{"compound": "Sc-doped polar orthorhombic Hf0.5Zr0.5O2 (Pca2₁) with Sc on 6.25% of cation sites and charge-compensating vacancies on 1.56% of O sites", "system": "lattice-matched to the polar phase's (111) plane under -1% biaxial strain, own minimum-energy orientation, cation disorder from a single Hf15Zr15Sc2O63 SQS", "method": "HSE06 on r²SCAN+rVV10 geometries", "remark": "not checked against measurements", "E_HOMO − E_HOMO(polar Pca2_1 film), anion-aligned [eV]": 0.00, "lowest unoccupied level relative to that of the polar Pca21 film, aligned at the anions [eV]": 0.01}
{"compound": "P21/c-HfO2", "system": "pinned to the (011) surface mesh of the polar phase at +2% biaxial strain, own lowest-energy film orientation", "method": "HSE06 on r²SCAN+rVV10 geometries", "remark": "not checked against measurements", "E_HOMO − E_HOMO(polar Pca2_1 film), anion-aligned [eV]": -0.12, "lowest unoccupied level relative to that of the polar Pca21 film, aligned at the anions [eV]": -0.36}
{"compound": "Si-substituted Pca2₁ HfO2, 6.25% of cation sites", "system": "lattice-matched to the polar phase's (001) plane under 0% biaxial strain, own minimum-energy orientation, cation disorder from a single Hf30Si2O64 SQS", "method": "HSE06 on r²SCAN+rVV10 geometries", "remark": "not checked against measurements", "E_HOMO − E_HOMO(polar Pca2_1 film), anion-aligned [eV]": 0.00, "lowest unoccupied level relative to that of the polar Pca21 film, aligned at the anions [eV]": 0.00}
{"compound": "tetragonal P42/nmc HfO2 with Mg substituting 3.12% of the cation sites and charge-compensating vacancies on 1.56% of the O sites", "system": "lattice-matched to the polar phase's (001) plane under -2% biaxial strain, own minimum-energy orientation, cation disorder from a single Hf31MgO63 SQS", "method": "HSE06 on r²SCAN+rVV10 geometries", "remark": "not checked against measurements", "E_HOMO − E_HOMO(polar Pca2_1 film), anion-aligned [eV]": -0.10, "lowest unoccupied level relative to that of the polar Pca21 film, aligned at the anions [eV]": 0.50}